DFT results

At the r²SCAN level, Ni9Ge in Cmmm shows a density of 9.28 g/cm³, an energy above competing phases of 23 meV/atom, a cohesive energy of 4.65 eV/atom and a states at Fermi level of 1.00 per eV per atom.
At the r²SCAN level, tetragonal BeGa<sub>2</sub>SiN<sub>4</sub> in I-4, no. 82 shows a density of 4.96 g/cm³, an energy above competing phases of 28 meV/atom and a cohesive energy of 5.16 eV/atom.
At the r2SCAN+U level, triclinic Fe<sub>3</sub>Mo<sub>5</sub>O<sub>12</sub> in P1, no. 1 shows a density of 6.12 g/cm³ and an energy above competing phases of 27 meV/atom.
According to r2SCAN+rVV10, Ag3RhHfO5 in Pc has a density of 8.24 g/cm³, an energy above competing phases of 62 meV/atom and a cohesive energy of 5.08 eV/atom.